Task: estimate the HISS result for antimony at a substitutional site paired with tellurium at a substitutional site (SbSi–TeSi) in Si (net spin 1 μB at charge +2 and 0 μB at charge +1) (remark: it has rearranged away from the named sites; the pair isn't bound at some charges; this method missed its lab check).
Answer: (+/2+) charge transition level above the VBM 0.46 eV and (+/2+) charge transition level below the CBM 0.96 eV

Q: What does r2SCAN+rVV10 give for layered hexagonal (held flat) AlN with Be on 4.17% of the cation sites and Ge on 4.17% of the cation sites (stress-free, one quasi-random Al44Be2Ge2N48 cell)?
A: The ECN(N) is 4.6 and the average bond length of N is 1.935 angstrom.

Q: What does RPBE ΔSCF on r2SCAN+rVV10 geometries give for a surface Co atom (bonded to 9 Co, and to O and Cl of the adsorbate; 0.2 Å above the adsorbate-free surface's top heavy atom) beside intact adsorbed MoOCl4 on bare Co(0001) (coverage 1.19 per nm²) (remark: its lab check passed, but had no case like this; its calibration, in a metal, may not carry over; at best metastable, as a reacted form is lower; about the mean of a spin-split line)?
A: The Co 2p3/2 binding energy (referenced to the Fermi level, calibrated to one measured line) is 778.12 eV.

Q: What does r2SCAN on r2SCAN+rVV10 geometries give for an O atom (bonded to C, and to Ti of the surface) of intact adsorbed acetic acid on pristine anatase TiO$_{2}$(101) (coverage 0.86 per nm²)?
A: The Bader atomic charge q(O) in the electronic ground state is -1.25 e, the final-state partial charge on O from Bader analysis, including the charge of the core hole is -0.73 e and the Bader electron gain ΔN of the adsorbate in response to core ionization (overestimates the transferred charge) is 0.16.

Task: estimate the transition-state theory on rev-vdW-DF2//r2SCAN+rVV10 result for the reaction O-H* + O-Mg(C5H5)* → (O)2Mg* + CpH (later ligand exchange; following O-H* + MgCp2 → O-Mg(C5H5)* + CpH; the grafted Mg is bonded to two O and one OH of the surface) on hydroxylated monoclinic HfO$_{2}$(-111), with 2.3 terminal OH and 2.3 bridging OH per nm² (1.31 nm² cell) (remark: r2SCAN+rVV10 missed its lab check on barriers; the products lie above the transition state).
Answer: lg(k/s⁻¹) for passage through the transition state at 100 °C -1.1, lg(k/s⁻¹) for passage through the transition state at 200 °C 1.7, lg(k/s⁻¹) for passage through the transition state at 300 °C 3.5 and lg(k/s⁻¹) for passage through the transition state at 400 °C 4.8

Task: estimate the HSE06 on r2SCAN geometries result for an O atom (bonded to 2 In and 2 Zn; 3.47 Å from the defect) at an O vacancy (charge 0; the missing O was bonded to 3 In and 1 Zn; nearest metals In at 1.8 Å, In at 2.0 Å, Zn at 2.5 Å, In at 2.7 Å and In at 3.5 Å) in amorphous InZnO_x (In/Zn = 1/3) (remark: such values missed their lab check; a learned potential made the glass; it may ionize in a larger cell).
Answer: NQCC C_Q for ¹⁷O 2.46 MHz

Q: What does HSE06 on r2SCAN geometries give for bulk InAs (F-43m) in which 3.12% of the indium sites are occupied by yttrium (impurity density 5.6×10²⁰ cm⁻³) (periodic array of neutral dopants, at the undoped r2SCAN+rVV10 lattice, no spin-orbit coupling) (remark: not checked against measurements)?
A: The free carriers per dopant in the host bands is 0.00, the calculated band gap E$_{g}$ of the undoped host is 0.381 eV and the calculated lowest unoccupied minus highest occupied band energy in the doped supercell over the k-point set is 0.534 eV.

Task: estimate the r2SCAN+rVV10 result for the reaction N-H* + Ni(acac)2 → N-Ni(acac)* + Hacac (first ligand exchange) on β-Si$_{3}$N$_{4}$ (0001) surface with NH$_{2}$ and NH densities of 6.0 and 6.0 nm⁻², respectively (1.50 nm² cell) (remark: this method missed its lab check on barriers; a spin crossing wasn't calculated; the path ends above the lowest product, and the step's own rise may be far lower).
Answer: energetic span of the reaction path, desorption included (largest rise from any state to a later one) 2.33 eV

Task: estimate the r2SCAN result for a Zn atom (bonded to 4 O at 1.90 to 2.12 Å) in amorphous In-Ga-Zn-O (In:Ga:Zn = 3:2:1) (defect-free, quenched sample 4) (remark: such values missed their lab check; a learned potential made the glass).
Answer: ⁶⁷Zn NQCC (C_Q) 26.4 MHz and electric-field-gradient (EFG) asymmetry η 0.78

Task: estimate the HSE06 on r2SCAN geometries result for a Zn atom (bonded to 4 O and 1 H; to 4 O without the defect; 1.73 Å from the defect) at interstitial H (charge -1; as H on metal; nearest metals Zn at 1.6 Å, Zn at 1.7 Å, Ga at 2.5 Å, Zn at 2.5 Å and Ga at 3.0 Å) in amorphous In-Ga-Zn-O (In:Ga:Zn = 2:1:3) (remark: such values missed their lab check; a learned potential made the glass; usually not the lowest form at this charge).
Answer: ⁶⁷Zn NQCC (C_Q) -20.4 MHz

Task: estimate the r2SCAN+rVV10 result for Nb/TaC(100) (single adatom, bare surface) (remark: this method missed its lab check on metal adatoms).
Answer: adsorption energy relative to the free atom (negative = bound) -4.258 eV

Task: estimate the RPBE on r2SCAN geometries result for Sc impurity in Ta in Im-3m (remark: the same calculation in r2SCAN missed its lab check on differences between solutes).
Answer: activation energy for vacancy-mediated diffusion at equilibrium, referenced to the most stable site 3.16 eV